Computed values

Crystal; System; Functional; Remark; Result
amorphous 10:1:1 indium-gallium-zinc oxide; "O atom (bonded to 4 In; 3.44 Å from the defect) at an O vacancy holding two H (charge +2; as one H on metal and a hydroxyl; the missing O was bonded to 3 In and 1 Ga; nearest metals Ga at 1.8 Å, In at 2.2 Å, In at 2.5 Å, In at 2.8 Å and In at 3.6 Å)"; LAK on r2SCAN geometries; "such values missed their lab check; a learned potential made the glass; includes a lasting rearrangement of the glass"; ¹⁷O C_Q -3.04 MHz
amorphous Ga-Zn oxide (Ga:Zn = 5:1); "O atom (bonded to 3 Ga; 3.92 Å from the defect) at an O vacancy (charge +2; the missing O was bonded to 3 Ga; nearest metals Ga at 1.6 Å, Ga at 2.2 Å, Ga at 2.6 Å, Ga at 3.3 Å and Ga at 3.4 Å)"; r²SCAN; "such values missed their lab check; a learned potential made the glass; includes a lasting rearrangement of the glass"; "¹⁷O C_Q 4.65 MHz; asymmetry η_Q of the quadrupole coupling tensor 0.41"
amorphous ternary oxide containing indium and gallium in a mole ratio of 2 to 1; O atom (bonded to 2 In and 1 Ga at 1.91 to 2.14 Å), quenched, defect-free, sample ID 7; HSE06 on r2SCAN geometries; "such values missed their lab check; a learned potential made the glass"; ¹⁷O C_Q 5.13 MHz
amorphous In-Ga oxide (In:Ga = 1:2); "O atom (bonded to 1 In and 2 Ga; to 2 In and 2 Ga without the defect; 3.15 Å from the defect) at interstitial H (charge +1; as a hydroxyl; nearest metals Ga at 2.4 Å, Ga at 2.5 Å, In at 3.0 Å, Ga at 3.2 Å and Ga at 3.3 Å)"; HSE06 on r2SCAN geometries; "such values missed their lab check; a learned potential made the glass; includes a lasting rearrangement of the glass"; ¹⁷O C_Q 4.56 MHz
amorphous ternary oxide containing indium and gallium in a mole ratio of 1 to 1; "O atom (bonded to 1 In and 2 Ga; 3.78 Å from the defect) at an O vacancy (charge +2; the missing O was bonded to 3 Ga; nearest metals Ga at 2.2 Å, Ga at 2.2 Å, Ga at 2.8 Å, Ga at 2.9 Å and Ga at 3.5 Å)"; HSE06 on r2SCAN geometries; "such values missed their lab check; a learned potential made the glass"; ¹⁷O C_Q 4.96 MHz
amorphous ternary oxide containing gallium and zinc in a mole ratio of 1 to 5; "O atom (bonded to 4 Zn; 2.90 Å from the defect) at interstitial H (charge -1; as a hydroxyl; nearest metals Zn at 2.2 Å, Zn at 2.3 Å, Zn at 2.3 Å, Zn at 2.4 Å and Zn at 2.5 Å)"; HSE06 on r2SCAN geometries; "such values missed their lab check; a learned potential made the glass; it may ionize in a larger cell; metals trap two of the electrons, and in HSE06 such forms are almost never as stable as charge +1"; ¹⁷O C_Q 3.11 MHz
amorphous 1:4:1 indium-gallium-zinc oxide; "O atom (bonded to 3 In; 2.35 Å from the defect) at interstitial H (charge +1; as a hydroxyl; nearest metals Ga at 2.4 Å, In at 2.7 Å, Ga at 3.0 Å, Zn at 3.1 Å and Ga at 3.4 Å)"; LAK on r2SCAN geometries; "such values missed their lab check; a learned potential made the glass"; ¹⁷O C_Q 4.59 MHz
amorphous ternary oxide containing gallium and zinc in a mole ratio of 1 to 2; "O atom (bonded to 1 Ga and 3 Zn; 3.11 Å from the defect) at interstitial H (charge -1; as a hydroxyl; nearest metals Ga at 2.3 Å, Zn at 2.4 Å, Ga at 2.6 Å, Ga at 2.7 Å and Zn at 2.8 Å)"; LAK on r2SCAN geometries; "such values missed their lab check; a learned potential made the glass; it may ionize in a larger cell; metals trap two of the electrons, and in HSE06 such forms are almost never as stable as charge +1; the sign means little, as η is near 1"; ¹⁷O C_Q -1.05 MHz